Calculated properties

optPBE-vdW run on Si2Te3S [Cm, #8] finished: electron band mass = 0.57 m0
vdW-DF-C09 run on Rb2SiP2 [Ibam, #72] finished: electron band mass = 0.58 m0